Q: What does WC give for AlCuNi2 in P4/mmm?
A: The DOS within ~0.2 eV of EF is 0.273 states/eV per atom and the Fermi velocity averaged over the Fermi surface is 4.236 10⁵ m/s.